Simulation summary

With r²SCAN, we obtain for NaC in Immm an energy relative to the I41/acd structure of -0.340 meV/atom.